{"compound": "a single Ir adatom at a B step (with a triangular microfacet) of Ir(111)", "method": "transition-state theory on r²SCAN+rVV10", "remark": "this method missed its lab check on barriers", "downhill hop rate across the step edge, per path, 25 °C [s⁻¹]": 460000, "downhill hop rate across the step edge, per path, 100 °C [s⁻¹]": 9.5e+06, "downhill hop rate across the step edge, per path, 250 °C [s⁻¹]": 3e+08, "downhill hop rate across the step edge, per path, 400 °C [s⁻¹]": 2.1e+09}
{"compound": "gaseous OsCl3⁺", "system": "triplet, cation of: osmium trichloride", "method": "PBE0-D3(BJ)//ωB97X-D3(BJ)", "remark": "the singlet is spin-contaminated, so the true gap is probably about twice this", "E(singlet) − E(triplet) [eV]": 0.33}
{"compound": "α-cristobalite SiO2(101) surface with 4.9 single silanol groups per nm²", "system": "Si atom (in SiH2; bonded to 2 H, and to O of the surface) of the adsorbed product of the step O-SiH2(NEt2)* + H → O-SiH2* + HNEt2 (earlier: SiH2(NEt2)2 binds at O-H and loses NEt2 as HNEt2), coverage 0.61 per nm²", "method": "r²SCAN on r²SCAN+rVV10 geometries", "remark": "the product may have lower forms", "Bader effective charge of silicon in the ground state [e]": 2.13, "Bader atomic charge q(Si) in the core-hole final state, hole charge counted [e]": 1.84, "ground-state local spin moment of Si [Bohr magnetons]": 0.27, "Si atomic spin moment (core-hole state) [Bohr magnetons]": 0.34, "adsorbate's uptake of Bader electrons in response to core ionisation (overstates the charge transfer)": 0.38}
{"compound": "C2H5 adsorbate on the Al/Sc-terminated Al3Sc(111) facet", "method": "rev-vdW-DF2", "remark": "this method missed its lab check", "formation energy relative to CH4(g) and H2(g) [eV]": 0.94}
{"compound": "*SiClOCH(CH2N(CH3)2)(CH3) dissociation to *dmap + *SiCl on the Ni termination of δ-Ni2Si(100) (unit cell with b < a < c)", "system": "dmap: 1-dimethylamino-2-propoxide", "method": "rev-vdW-DF2", "remark": "this method missed its lab check; the barrier may be far too high, as the path may not begin at the reactant's lowest pose", "activation barrier relative to the adsorbed reactant [eV]": 1.08}
{"compound": "organosilicate glass (SiCOH) with CH3/Si = 1 (Si22C22O33H66 model)", "system": "one CO molecule, at one cell's bottleneck, centred 1.75 Å from the nearest atom of the undisturbed glass, closest contact C to H 2.43 Å", "method": "rev-vdW-DF2 on r²SCAN+rVV10 geometries", "remark": "not checked against measurements; the glass is a bond-switching model; what the saddle joins is unconfirmed; the top is approximate, as no saddle converged", "activation energy of permeability (peak of the lowest-barrier path across the glass, gas-phase reference) [eV]": 0.12, "activation energy for diffusion, from the most stable site to the top of the easiest path through the glass [eV]": 0.31}
{"compound": "gaseous MoBr(CO)2⁻", "system": "anion of: bromodicarbonylmolybdenum", "method": "ωB97M-V//ωB97X-D3(BJ)", "ground-state spin multiplicity (2S + 1)": 3}
{"compound": "W", "space_group": "Im-3m", "system": "step along [1-11] on the (110) surface, unreconstructed, one layer high, from the vicinal (5 4 -1) surface with terraces 11.6 Å wide, for the W atom with 8 neighbours within 3.28 Å", "method": "DFT (PBEsol)", "displacement u⊥ from the bulk lattice site (normal to the vicinal plane, positive outwards) [Å]": -0.18, "average bond length change relative to bulk [%]": -2.6, "occupied d-band center relative to the Fermi level [eV]": -2.23}
{"compound": "NiAl (CsCl-type) Σ9[1-10](221) STGB with Si on Ni sites", "system": "4.06 solute atoms per nm²", "method": "r2SCAN meta-GGA", "remark": "a lower structure may exist", "minimum Si-Ni distance [Å]": 2.31, "minimum Si-Al distance [Å]": 2.53, "silicon solute charge by Bader partitioning [e]": -1.20, "segregation-induced normal expansion of the grain boundary, relative to the undecorated boundary [Å]": 0.19}
{"compound": "anatase TiO2", "space_group": "I41/amd", "system": "Cu on Ti's site, charge 0, spin 3/2, about C2v symmetry, nucleus: O with 1 Cu at 2.02 Å and 2 Ti at 2.10 Å, 2.02 Å from the atom with the most spin", "method": "DD-PBE0 on HSE06 geometries", "remark": "a lower, rearranged state exists", "¹⁷O isotropic hyperfine coupling constant [MHz]": -25.6, "anisotropic ¹⁷O hyperfine coupling constant b (A∥ = a + 2b) [MHz]": -37.6, "e²qQ/h for ¹⁷O [MHz]": -12.3, "Voronoi spin population of the atom [electrons]": 0.976}
{"compound": "β-carborundum", "system": "Mg_{C} center, charge +4, Mg relaxed off the site, like an interstitial beside a vacancy, no free-carrier scattering", "method": "r²SCAN + T-matrix and Boltzmann transport", "remark": "this method missed its lab check on dopants that give free carriers; the defect's scattering is probably a little low; may not be converged in the phonon mesh; rough, as it's largely extrapolated to long waves", "kL (300 K, defect conc. 1e21 cm⁻³) [W/(m·K)]": 68.2}
{"compound": "the reaction Ru(cod)(CO)3(g) + 19 O3(g) → Ru(s) + 11 CO2(g) + 6 H2(g) + 19 O2(g)", "system": "cod: 1,5-cyclooctadiene", "method": "RPBE//rev-vdW-DF2", "remark": "this method missed its lab check, putting depositions too far uphill", "ΔE_elec of reaction [eV]": -66.21, "Gibbs reaction energy at 200 °C, all gases at 1 bar each [eV]": -77.34, "Gibbs reaction energy at 300 °C, all gases at 1 bar each [eV]": -79.50, "Gibbs reaction energy at 400 °C, all gases at 1 bar each [eV]": -81.63}
{"compound": "Y-substituted TiO2 in the brookite phase (2 Y replacing Ti, 1 O vacancy, 8-f.u. cell)", "system": "lowest arrangement found, stress-free, space group P-1", "method": "HSE06 on r²SCAN+rVV10 geometries", "remark": "not checked against measurements; the brookite cell is partly reconstructed; the brookite cell's phonons weren't tested", "theoretical band gap Eg [eV]": 4.3}
{"compound": "the gas-phase reaction NbF5 + H2O → NbF4(OH) + HF", "method": "transition-state theory on ωB97M(2)//PBE0-D3(BJ)", "remark": "not checked against measurements; the saddle lies below the separated products; the barrier from the reactants' complex may be much higher", "log10 k_eff (s⁻¹) per molecule at 100 Pa co-reactant pressure and 200 °C": 1.4, "log10 k_eff (s⁻¹) per molecule at 100 Pa co-reactant pressure and 300 °C": 1.7, "log10 k_eff (s⁻¹) per molecule at 100 Pa co-reactant pressure and 400 °C": 1.9}
{"compound": "H-passivated Si0.5Ge0.5(001)-2×1, except at the reaction site, pseudomorphic to Si with −2.0% in-plane strain", "system": "reaction SiHCl3(g) → SiHCl2* + Cl* (dissociative adsorption; SiHCl2 goes to the Ge atom and Cl to the Si atom) at the two atoms of one dimer (bare Si and bare Ge), 2.36 nm² cell", "method": "transition-state theory on rev-vdW-DF2//r²SCAN+rVV10", "remark": "r2SCAN+rVV10 missed its lab check on barriers; a barrierless path may exist; one random arrangement of the alloy", "log10 r (r in s⁻¹ per free site), from the gas phase at 1 Torr and 400 °C": 0.8, "log10 r (r in s⁻¹ per free site), from the gas phase at 1 Torr and 600 °C": 0.9, "log10 r (r in s⁻¹ per free site), from the gas phase at 1 Torr and 800 °C": 1.0, "log10 r (r in s⁻¹ per free site), from the gas phase at 1 Torr and 1000 °C": 1.1, "log k (base 10, s⁻¹) referenced to the adsorbed state, T = 400 °C": 9.1, "log k (base 10, s⁻¹) referenced to the adsorbed state, T = 600 °C": 9.7}
{"compound": "H_O (one H on an O site) in amorphous In-Ga-Zn oxide with In:Ga:Zn = 2:1:3", "system": "mean over sites", "method": "DD-PBE0", "remark": "a learned potential made the glass; not checked against measurements; in r2SCAN it would probably ionise first at some sites", "smallest activation energy for an elementary H jump between metal cations, charge state +1 [eV]": 1.76, "lowest single-hop barrier from metal-bound H to hydroxyl, charge state +1 [eV]": 1.32}